Calculated properties

α-cristobalite SiO2(101) with 4.9 single silanols per nm², band of the bend of OH bonded to Ga (one mode per cell) at the reacting site after the step Ga-O-H* + HfCl4 → Ga-O-HfCl3* + HCl (earlier: GaMe3 binds at O-H and loses Me as CH4, then H2O replaces the grafted group's Me with OH, releasing CH4 (twice)), 1.6 nm² cell by rev-vdW-DF2 (remark: such values missed their lab check in r2SCAN+rVV10; the product may have lower forms) => harmonic frequency 875 cm^-1
β-Si3N4(0001) with 6.0 NH2 and 6.0 NH per nm², band of the N-H stretch of weakly hydrogen-bonded NH bonded to Ru and Si (one mode per cell) at the reacting site after the step N-H* + RuCp2 → N-Ru(C5H5)* + CpH, 1.5 nm² cell by HSE06-D3(BJ) (remark: such values missed their lab check in r2SCAN+rVV10; the product may have lower forms) => harmonic frequency 3601 cm^-1